First-principles data

wurtzite AlN doped with 8.33% In on the cation sites, stress-free, one quasi-random Al44In4N48 cell; r²SCAN+rVV10; mean qB(Al) 2.50 e; mean qB(In) 1.55 e; mean qB(N) -2.42 e
Ti(NH2) + F⁺ + 2e⁻ channel in the electron ionization of gas-phase TiF(NH2); ωB97M-V//ωB97X-D3(BJ) (remark: not checked against measurements); reaction threshold energy from thermochemistry at 0 K 23.90 eV
amorphous InGaZnO4 of low density (4.75 g/cm³), O atom (bonded to 3 In and 1 Zn at 2.02 to 2.16 Å), defect-free, quenched sample 6; r²SCAN with semicore states (remark: such values missed their lab check; a learned potential made the glass; the sign means little, as η is near 1); ¹⁷O NMR quadrupolar coupling parameter C_Q 1.72 MHz
gas-phase dissociative electron attachment e⁻ + SiMe2(SiH3) → SiMe(SiH3)⁻ + CH3; PBE0-D3(BJ)//ωB97X-D3(BJ) (remark: not checked against measurements); reaction threshold energy from thermochemistry at 0 K 1.58 eV